First-principles data

4H-SiC [P63mc], Re on Si's site, 4H polytype, charge +1, spin 1, on the quasi-cubic site of Si, about C3v symmetry, nucleus: Si with 4 C at 1.87 to 1.91 Å, 3.09 Å from the atom with the most spin, mean of 3 alike by HSE => integrated spin magnetization in the atom's Voronoi volume 0.022 electrons, l = 0 projected spin population in the atom's PAW sphere 0.006 electrons, atomic p spin population ρp (PAW sphere) 0.012 electrons, d-orbital spin population in the atom's PAW sphere 0.001 electrons
HfO2 [Pca21], Sr on Hf's site next to Ta on Hf's site, charge -2, spin 1/2, about C1 symmetry, nucleus: Hf with 7 O at 2.03 to 2.25 Å, 3.37 Å from the atom with the most spin by HSE (remark: the electron may be partly the host's own) => integrated spin magnetization in the atom's Voronoi volume 0.007 electrons, d-orbital spin population in the atom's PAW sphere 0.006 electrons